r2SCAN gives scandium hafnium tin nitride (Sc2Hf8Sn2N9) (P4/mmm) (remark: the magnetic order is undecided) a largest atomic moment of 0.43 μB, a magnetisation of 0.02 T, a size of the spin polarisation at Fermi level of 17 % and a lead of parallel spins over the best other order of 1 meV per magnetic atom.
r²SCAN+rVV10 gives the (11-1) surface plane of Cu2Hg2CdBe3Al2Te10 (C2) a surface energy of 0.52 J/m2.
r2SCAN gives CaEr3Co7Si7 (P4/nmm) a density of 7.11 g/cm³, an energy above competing phases of 1 meV/atom and a states at Fermi level of 0.40 per eV per atom.
r2SCAN predicts that TiAg2Al5 intermetallic (Pmma) has a calculated band gap of 0.00 eV.